DFT results

We ran r²SCAN on Au5Ge2Sb2 [C2/m] and found that its density of states at the Fermi level with spin-orbit coupling is 0.41 per eV per atom.
We ran r²SCAN on monoclinic Bi$_{2}$Au$_{5}$ [No. 12] and found that its density of states at the Fermi level with spin-orbit coupling is 0.38 per eV per atom.